Calculated properties

## hydrolysis of the Si–C bond in SiF3-CH2SiH3 (a cluster model of SiC or SiCO) by water in aqueous solution, 3 additional explicit water molecules, pure water, associative mechanism
LC-ωPBE-D3(BJ)/SMD//B3LYP-D4 results
remark: this method missed its lab check
ΔG(separated reactants → product complex) at 25 °C: -51.0 kJ mol⁻¹

## the aqueous cleavage of the Si-N bond of Si(NHSiH3)F2-NHSiH3 (a cluster model of silicon nitride) by H3PO4, 3 further explicit waters, etchant at 1 mol/L, associative path
ωB97M-V/SMD//B3LYP-D4 results
remark: this method missed its lab check
ΔG(separated reactants → product complex) at 25 °C: -36.7 kJ mol⁻¹

## H2PO4⁻-promoted Si–O bond hydrolysis of the SiO2 cluster model Si(OH)2F-OSi(OH)3 in water, extra explicit waters: 3, etchant: 1 M, mechanism: associative
LC-ωPBE-D3(BJ)/SMD//B3LYP-D4 results
remark: this method missed its lab check
ΔG(separated reactants → product complex) at 25 °C: -3.4 kJ mol⁻¹

## the aqueous cleavage of the Ga-P bond of GaCl2(H2O)-PH2 (a cluster model of GaP) by H3PO4, 3 further explicit waters, etchant at 1 mol/L, a path on which the metal first binds the new group
r2SCAN-D4/SMD//B3LYP-D4 results
remark: this method missed its lab check; includes the metal's uptake of water; the metal may hold too few waters
ΔG(separated reactants → product complex) at 25 °C: -21.2 kJ mol⁻¹

## Si-Si cleavage by OH⁻(aq) in SiGe modeled as the Si(GeH3)(SiH3)(OH)-SiH3 cluster, extra explicit waters: 3, etchant: 1 M, mechanism: associative
ωB97M-V/SMD//B3LYP-D4 results
remark: this method missed its lab check
ΔG(separated reactants → product complex) at 25 °C: -98.4 kJ mol⁻¹

## the aqueous cleavage of the Si-N bond of Si(OH)3-NH2 (a cluster model of silicon nitride) by water (helped by H2SO4), 3 further explicit waters, etchant at 1 mol/L, its parts already together, associative path
LC-ωPBE-D3(BJ)/SMD//B3LYP-D4 results
remark: this method missed its lab check
ΔG(separated reactants → product complex) at 25 °C: -78.9 kJ mol⁻¹

## Si nitride Si-N bond cleavage by HF2⁻ (Si(NH2)(OH)2-NHSiH3 cluster, aqueous phase), extra explicit waters: 3, etchant: 1 M, mechanism: associative
ωB97M-V/SMD//B3LYP-D4 results
remark: this method missed its lab check
ΔG(separated reactants → product complex) at 25 °C: -47.5 kJ mol⁻¹

## aqueous cleavage of the Ge-Ge bond of Ge(GeH3)(OH)2-GeH3 (a cluster model of germanium) by HF with acetic acid, associative route in 1 M pre-associated etchant with 3 extra explicit solvent waters
LC-ωPBE-D3(BJ)/SMD//B3LYP-D4 results
remark: this method missed its lab check
ΔG(separated reactants → product complex) at 25 °C: -10.1 kJ mol⁻¹

## the aqueous cleavage of the In-O bond of In(OH)2(H2O)-OIn(OH)2(H2O) (a cluster model of In2O3) by HF2⁻, 3 further explicit waters, etchant at 1 mol/L, a path on which the metal first binds the new group
r2SCAN-D4/SMD//B3LYP-D4 results
remark: this method missed its lab check; includes the metal's uptake of water; the metal may hold too few waters; forms with a further bridge, which can be much lower, were left out
ΔG(separated reactants → product complex) at 25 °C: -64.9 kJ mol⁻¹

## aqueous Ge(OH)3-OGeH3 + F⁻ reaction (Ge–O cleavage, GeO2 cluster model), extra explicit waters: 3, etchant: 1 M, mechanism: associative
LC-ωPBE-D3(BJ)/SMD//B3LYP-D4 results
remark: this method missed its lab check
ΔG(separated reactants → product complex) at 25 °C: 34.6 kJ mol⁻¹

## Hf–O bond cleavage by HF in the hafnium silicate cluster model HfF3-OSi(OH)3 in aqueous solution, extra explicit waters: 3, etchant: 1 M, path: new group binds to the metal first
PBE0-D3(BJ)/SMD//B3LYP-D4 results
remark: this method missed its lab check; includes the metal's uptake of water; the metal may hold too few waters; forms with a further bridge, which can be much lower, were left out
ΔG(separated reactants → product complex) at 25 °C: -84.4 kJ mol⁻¹

## Si nitride Si-N scission by HCl (SiF3-NHSiH3 cluster, aqueous phase), associative route in 1 M pre-associated etchant with 3 extra explicit solvent waters
LC-ωPBE-D3(BJ)/SMD//B3LYP-D4 results
remark: this method missed its lab check
ΔG(separated reactants → product complex) at 25 °C: -25.3 kJ mol⁻¹

## the aqueous cleavage of the Si-N bond of Si(NH2)3-N(SiH3)2 (a cluster model of silicon nitride) by H2PO4⁻, 3 further explicit waters, etchant at 1 mol/L, associative path
ωB97M-V/C-PCM//B3LYP-D4 results
remark: this method missed its lab check
ΔG(separated reactants → product complex) at 25 °C: -50.4 kJ mol⁻¹

## aqueous Si–N bond cleavage by OH⁻ at a SiF-NH corner site of the Si4(NH)6 cage model of silicon nitride (other corners H-terminated), extra explicit waters: 3, etchant: 1 M, mechanism: associative
r2SCAN-D4/SMD//B3LYP-D4 results
remark: this method missed its lab check
ΔG(separated reactants → product complex) at 25 °C: -120.8 kJ mol⁻¹

## the aqueous oxidation of the Si-As bond of Si(OH)3-AsH2 (a cluster model of arsenic-doped silicon) by peracetic acid, 3 further explicit waters, etchant at 1 mol/L, multistep oxidation
LC-ωPBE-D3(BJ)/SMD//B3LYP-D4 results
remark: this method missed its lab check
ΔG(separated reactants → product complex) at 25 °C: -381.1 kJ mol⁻¹

## attack of two HF molecules in water that cleaves the Si–Ge bond of Si(GeH3)(OH)2-GeH3 (a molecular model of SiGe), associative route in 1 M pre-associated etchant with 3 extra explicit solvent waters
ωB97M-V/SMD//B3LYP-D4 results
remark: this method missed its lab check
ΔG(separated reactants → product complex) at 25 °C: -96.5 kJ mol⁻¹

## oxidation by H2O2(aq) combined with H3O⁺ of the indium-phosphorus bond in the In(OH)2(H2O)-PH2 cluster used to model InP, 1 mol dm⁻³ preassociated etchant, 3 further water molecules treated explicitly, oxidation in more than one elementary step
ωB97M-V/SMD//B3LYP-D4 results
remark: this method missed its lab check; includes the metal's uptake of water; the metal may hold too few waters
ΔG(separated reactants → product complex) at 25 °C: -367.2 kJ mol⁻¹

## aqueous SiH2(OH)-Ge(GeH3)3 + F⁻ reaction (Si–Ge cleavage, SiGe cluster model), extra explicit waters: 3, etchant: 1 M, mechanism: associative
PBE0-D3(BJ)/SMD//B3LYP-D4 results
remark: this method missed its lab check
ΔG(separated reactants → product complex) at 25 °C: -19.8 kJ mol⁻¹

## aqueous cleavage of the Si-O bond of Si(OSi(OH)3)2F-OSi(OH)3 (a cluster model of SiO2) by HF, extra explicit waters: 3, etchant: 1 M, mechanism: associative
ωB97M-V/SMD//B3LYP-D4 results
remark: this method missed its lab check
ΔG(separated reactants → product complex) at 25 °C: 13.5 kJ mol⁻¹

## the aqueous oxidation of the Ge-Si bond of Ge(OH)2F-SiH3 (a cluster model of SiGe) by H2O2, 3 further explicit waters, etchant at 1 mol/L, multistep oxidation
PBE0-D3(BJ)/SMD//B3LYP-D4 results
remark: this method missed its lab check
ΔG(separated reactants → product complex) at 25 °C: -404.7 kJ mol⁻¹

## H2SO4 attack on an In(OH)2(H2O)-PH2 cluster representing InP with In–P bond rupture in aqueous medium, 3 additional explicit water molecules, 1 M preassociated etchant, incoming ligand binds to the metal first
PBE0-D3(BJ)/SMD//B3LYP-D4 results
remark: this method missed its lab check; includes the metal's uptake of water; the metal may hold too few waters
ΔG(separated reactants → product complex) at 25 °C: -52.5 kJ mol⁻¹

## aqueous SiH2(OH)-Ge(SiH3)3 + F⁻ reaction (Si–Ge cleavage, SiGe cluster model), extra explicit waters: 3, etchant: 1 M, mechanism: associative
PBE0-D3(BJ)/SMD//B3LYP-D4 results
remark: this method missed its lab check
ΔG(separated reactants → product complex) at 25 °C: -19.4 kJ mol⁻¹

## aqueous cleavage of the Si-N bond of SiCl(OH)2-NHSiH3 (a cluster model of nitride with leftover Cl) by water, 3 additional explicit water molecules, pure water, associative mechanism
ωB97M-V/C-PCM//B3LYP-D4 results
remark: this method missed its lab check
ΔG(separated reactants → product complex) at 25 °C: -19.3 kJ mol⁻¹

## the aqueous cleavage of the Si-O bond of Si(OH)2F-OSi(OH)3 (a cluster model of SiO2) by H3PO4, 3 further explicit waters, etchant at 1 mol/L, associative path
r2SCAN-D4/SMD//B3LYP-D4 results
remark: this method missed its lab check
ΔG(separated reactants → product complex) at 25 °C: 22.0 kJ mol⁻¹